Calculations on MoCl5 adsorbed on α-cristobalite SiO$_2$(101) surface with a single-silanol density of 4.9 nm⁻² (1.63 nm² cell) with transition-state theory on r2SCAN+rVV10 (remark: not checked against measurements; includes a surface proton's move) yield a Arrhenius activation energy of molecular desorption (250 °C) of 1.03 eV, a log10 of the prefactor of molecular desorption in s⁻¹ (250 °C) of 18.7, a log10 of the rate constant of molecular desorption in s⁻¹ (150 °C) of 6.5, a log10 of the rate constant of molecular desorption in s⁻¹ (250 °C) of 8.8, a log10 of the rate constant of molecular desorption in s⁻¹ (350 °C) of 10.4 and a log10 of the rate constant of molecular desorption in s⁻¹ (450 °C) of 11.5.

With transition-state theory on rev-vdW-DF2//r2SCAN+rVV10, we obtain for tricarbonyl(cycloheptatriene)molybdenum adsorbed on a full inhibitor layer of acetic acid (bound by AcOH + NH2* → C2H3O2* + NH3; 4.3 per nm²), less one molecule per cell, on a-Si$_3$N$_4$ slab terminated by NH$_2$ (4.3 nm⁻²) and NH (4.3 nm⁻²) (1.16 nm² cell) (remark: not checked against measurements; one patch of a glass that a learned potential made; the slab has a lower form; with estimated vibrations) a Arrhenius activation energy of molecular desorption (250 °C) of 0.63 eV, a log10 of the rate constant of molecular desorption in s⁻¹ (150 °C) of 10.4, a log10 of the rate constant of molecular desorption in s⁻¹ (250 °C) of 11.9 and a log10 of the rate constant of molecular desorption in s⁻¹ (350 °C) of 12.8.

With transition-state theory on optB88-vdW//r2SCAN+rVV10, we obtain for bis(diethylamino)silane adsorbed on a full inhibitor layer of aniline (bound by aniline → C6H6N* + ½ H2; 2.0 per nm²), less one molecule per cell, on clean (110) surface of tungsten (1.48 nm² cell) (remark: not checked against measurements; with estimated vibrations) a Arrhenius activation energy of molecular desorption (250 °C) of 3.64 eV, a log10 of the rate constant of molecular desorption in s⁻¹ (150 °C) of -22.9, a log10 of the rate constant of molecular desorption in s⁻¹ (250 °C) of -14.6 and a log10 of the rate constant of molecular desorption in s⁻¹ (350 °C) of -9.0.

Calculations on bis(ethylcyclopentadienyl)ruthenium adsorbed on a full inhibitor layer of CF3COOH (bound by CF3COOH → C2O2F3* + ½ H2; 5.6 per nm²) on bare TiN(100) surface (1.78 nm² cell) with transition-state theory on optB88-vdW//r2SCAN+rVV10 (remark: not checked against measurements; with estimated vibrations) yield a Arrhenius activation energy of molecular desorption (250 °C) of 0.91 eV, a log10 of the rate constant of molecular desorption in s⁻¹ (150 °C) of 7.3, a log10 of the rate constant of molecular desorption in s⁻¹ (250 °C) of 9.4 and a log10 of the rate constant of molecular desorption in s⁻¹ (350 °C) of 10.8.

Calculations on Mo(CO)6 adsorbed on a full inhibitor layer of hexanethiol (bound by HexSH + OH* → C6H13S* + H2O; 4.5 per nm²), less one molecule per cell, on amorphous Al2O3 with 7.2 OH per nm² (1.11 nm² cell) with transition-state theory on r2SCAN+rVV10 (remark: not checked against measurements; one patch of a glass that a learned potential made; the slab has a lower form; with estimated vibrations) yield a Arrhenius activation energy of molecular desorption (250 °C) of 0.44 eV, a log10 of the prefactor of molecular desorption in s⁻¹ (250 °C) of 16.4, a log10 of the rate constant of molecular desorption in s⁻¹ (150 °C) of 11.2, a log10 of the rate constant of molecular desorption in s⁻¹ (250 °C) of 12.2 and a log10 of the rate constant of molecular desorption in s⁻¹ (350 °C) of 12.9.

Calculations on hexamethyldisilazane adsorbed on clean (0001) surface of ruthenium (1.01 nm² cell) with transition-state theory on optB88-vdW//r2SCAN+rVV10 (remark: not checked against measurements) yield a Arrhenius activation energy of molecular desorption (250 °C) of 0.86 eV, a log10 of the rate constant of molecular desorption in s⁻¹ (150 °C) of 7.3, a log10 of the rate constant of molecular desorption in s⁻¹ (250 °C) of 9.3, a log10 of the rate constant of molecular desorption in s⁻¹ (350 °C) of 10.6 and a log10 of the rate constant of molecular desorption in s⁻¹ (450 °C) of 11.5.

With transition-state theory on optB88-vdW//r2SCAN+rVV10, we obtain for HfI4 adsorbed on a full inhibitor layer of (dimethylamino)trimethylsilane (bound by SiMe3(NMe2) + H* → SiC3H9* + C2H7N; 2.5 per nm²) on non-crystalline HfO$_2$ with 6.7 surface OH groups per square nanometer (1.19 nm² cell) (remark: not checked against measurements; one patch of a glass that a learned potential made; with estimated vibrations) a Arrhenius activation energy of molecular desorption (250 °C) of 0.93 eV, a log10 of the rate constant of molecular desorption in s⁻¹ (150 °C) of 7.8, a log10 of the rate constant of molecular desorption in s⁻¹ (250 °C) of 9.9 and a log10 of the rate constant of molecular desorption in s⁻¹ (350 °C) of 11.4.

With transition-state theory on rev-vdW-DF2//r2SCAN+rVV10, we obtain for MoCl5 adsorbed on a full inhibitor layer of 3-hexyne (bound by hexyne → C6H9* + ½ H2; 3.3 per nm²), less one molecule per cell, on clean (110) surface of molybdenum (1.54 nm² cell) (remark: not checked against measurements; with estimated vibrations) a Arrhenius activation energy of molecular desorption (400 °C) of 4.35 eV, a log10 of the rate constant of molecular desorption in s⁻¹ (250 °C) of -23.9, a log10 of the rate constant of molecular desorption in s⁻¹ (400 °C) of -14.5 and a log10 of the rate constant of molecular desorption in s⁻¹ (550 °C) of -8.6.

Calculations on MoCl5 adsorbed on a full inhibitor layer of acetylacetone (enol) (bound by Hacac → C5H7O2* + ½ H2; 2.7 per nm²) on clean (111) surface of copper (1.48 nm² cell) with transition-state theory on rev-vdW-DF2//r2SCAN+rVV10 (remark: not checked against measurements; the inhibitors move aside, over an unknown barrier; with estimated vibrations) yield a Arrhenius activation energy of molecular desorption (400 °C) of 2.85 eV, a log10 of the rate constant of molecular desorption in s⁻¹ (250 °C) of -9.7, a log10 of the rate constant of molecular desorption in s⁻¹ (400 °C) of -3.6 and a log10 of the rate constant of molecular desorption in s⁻¹ (550 °C) of 0.3.

Calculations on MoO2Cl2 adsorbed on a full inhibitor layer of bis(dimethylamino)dimethylsilane (bound by SiMe2(NMe2)2 → SiC6H17N2* + ½ H2; 1.2 per nm²), less one molecule per cell, on bare Pt(111) (1.67 nm² cell) with transition-state theory on r2SCAN+rVV10 (remark: not checked against measurements; with estimated vibrations) yield a Arrhenius activation energy of molecular desorption (400 °C) of 1.54 eV, a log10 of the prefactor of molecular desorption in s⁻¹ (400 °C) of 17.4, a log10 of the rate constant of molecular desorption in s⁻¹ (250 °C) of 2.6, a log10 of the rate constant of molecular desorption in s⁻¹ (400 °C) of 5.9 and a log10 of the rate constant of molecular desorption in s⁻¹ (550 °C) of 8.0.